RPBE//r2SCAN+rVV10 predicts that the reaction N-H* + Sn(tBu)(NMe2)3 → N-Sn(tBu)(NMe2)2* + HNMe2 (first ligand exchange) on β-Si3N4(0001) with 6.0 NH2 and 6.0 NH per nm² (1.50 nm² cell) (remark: not checked against measurements; includes a rearrangement after desorption) has a desorption energy of the gas-phase product of -1.89 eV. HSE06 on r2SCAN geometries predicts that an H atom (neighbours Zn at 1.61 Å (which has 3 O), Ga at 1.75 Å (4 O); nearest O at 2.35 and 2.41 Å) at interstitial H (charge -1; as H on metal; nearest metals Zn at 1.6 Å, Ga at 1.7 Å, Ga at 3.0 Å, Ga at 3.1 Å and Ga at 3.6 Å) in amorphous ternary oxide containing gallium and zinc in a mole ratio of 5 to 1 (remark: such values missed their lab check, which had only other elements; a learned potential made the glass; usually not the lowest form at this charge) has a ²H quadrupole coupling C_Q (eQV_zz/h) of 0.067 MHz and an electric field gradient asymmetry parameter of 0.44. HSE06 predicts that an O vacancy near the interface of HfO2 on GaN(0001) (1.5 Å into the amorphous HfO2 from interface 2, the N face, (000-1), of GaN against HfO2, at a site bonded to 3 Hf, Fermi level at the VBM of GaN, against O2 molecules) (remark: one site in one model; the defect moves or rebonds away from this site; not checked against measurements) has a ΔHf (q = 0) of 5.91 eV. DD-RSH-CAM gives rhenium replacing magnesium (Re_{Mg}) in ZnMgO2 (Pmc21) (chemically ordered alloy) (remark: spin-orbit coupling matters here, and is left out; less sure for a partly filled d or f shell; the host's gap may be too wide) a (0/+) charge transition level above the VBM of 4.81 eV, a (0/+) charge transition level below the CBM of 0.92 eV, a (-/0) charge transition level above the VBM of 5.61 eV and a (-/0) charge transition level below the CBM of 0.12 eV. HSE06 on r2SCAN geometries predicts that the 91 O atoms in amorphous indium gallium zinc oxide with an atomic ratio of In:Ga:Zn = 2:1:2 (defect-free, melt-quenched sample 6) (remark: such values missed their lab check; a learned potential made the glass) has an avg. ¹⁷O QCC magnitude (C_Q, all sites) of 3.52 MHz, a mean absolute ¹⁷O C_Q of the 39 OM3 sites (M = metal) of 4.73 MHz and a mean absolute ¹⁷O C_Q of the 52 OM4 sites (M = metal) of 2.62 MHz. r2SCAN+rVV10 gives Gd-substituted polar orthorhombic Hf0.5Zr0.5O2 with Gd on 12.5% of cation sites and 3.12% of the O sites vacant to compensate it (epitaxial constraint: polar phase (111), biaxial strain -2%, orientation of lowest energy for this phase, 1 SQS, Hf14Zr14Gd4O62) an average effective coordination number of Gd of 6.9, a mean bond length at Gd sites of 2.312 angstrom, an average effective coordination number of Hf of 6.5, a mean bond length at Hf sites of 2.113 angstrom, an average effective coordination number of Zr of 6.6 and a mean bond length at Zr sites of 2.135 angstrom. PBEsol ΔSCF on r2SCAN+rVV10 geometries predicts that a surface Mo atom (bonded to H and 10 Mo; level with the adsorbate-free surface's top heavy atom; one of 2 alike) beside reacted NiCp2 (split into C10H9Ni (on Mo) and H (on Mo)) on pristine Mo(110) (coverage 0.89 × 10¹⁴ cm⁻²) (remark: its lab check passed, but had no case like this; other products may be lower) has an EB(Mo 3d5/2) (EF = 0, calibrated to one experimental line) of 227.68 eV and a Mo 3d5/2 relative binding energy (substrate line set to zero) of -0.21 eV. r2SCAN gives a Zn atom (bonded to 4 O; 3.85 Å from the defect) at an O vacancy with one H 3.0 Å away (charge -1; as H on metal; the missing O was bonded to 2 Ga and 2 Zn; the metals nearest to the vacant site are Ga at 1.1 Å, Ga at 1.7 Å, Zn at 2.5 Å, Ga at 3.2 Å and Zn at 3.4 Å) in amorphous ternary oxide containing gallium and zinc in a mole ratio of 2 to 1 (remark: not checked against measurements; a learned potential made the glass; metals trap two of the electrons; includes a lasting rearrangement of the glass; without the cell's charged background, about 0.2 eV higher per unit of positive charge; with the core hole its sign may differ) an initial-state chemical shift of the Zn 1s binding energy from its mean in the defect-free film of 0.01 eV and a Zn 1s binding energy shift in the initial-state approximation, relative to the same atom without the defect of 0.10 eV.